the reaction HI* + O* → OH* + I* on Mo(110) by rev-vdW-DF2 → I-H bond length in the transition state (breaking bond) 1.75 Å, transition-state H–O distance for the bond being formed 1.74 Å, abs(ν_imag) at the TS, rigid slab 389 cm⁻¹, net charge on the adsorbate at the saddle point (Bader partitioning) -1.08 e, ΔZPE‡ (forward) -0.03 eV